| crystal | space group | method | result |
|---|---|---|---|
| Pb5MgSe3Te3 | P3m1 | MACE-MPA-0 (machine-learned potential) | ΔE_f -0.6 eV/atom |
| Li2MgBr4 | Cmmm | RS-DDH | calculated VBM–CBM gap 6.9 eV |